## Ga in place of one Ni atom 5.0 Å below the Ni/Si-terminated NiSi(010) surface, axes b < a < c
rev-vdW-DF2 results
z(Ga) − z(top atoms of clean surface): -4.92 angstrom
Δr(Ga) relative to the lattice site: 0.09 angstrom
r(Ga–nearest Si): 2.44 angstrom
r(Ga–nearest Ni): 2.59 angstrom
Bader net atomic charge Q(Ga): 0.18 e
maximum relaxation distance of any host atom: 0.23 angstrom